## TlBS<sub>2</sub> (R-3c), (01-12) surface
r²SCAN+rVV10 results
E<sub>surf</sub>: 0.26 J m⁻²

## Mn<sub>3</sub>LiI<sub>8</sub> (R-3m)
r²SCAN+rVV10 results
magnetization M: 1.17 μB/atom

## Ca2IrPdI (P-6m2)
r2SCAN results
magnetization M: 0.00 μB/atom

## CdInSbTe (Pmn21)
r²SCAN+rVV10 results
theoretical density: 5.70 g/cm^3
decomposition energy ΔE<sub>d</sub> (compound minus competing phases): 16 meV atom⁻¹
cohesive energy of the solid: 2.65 eV/atom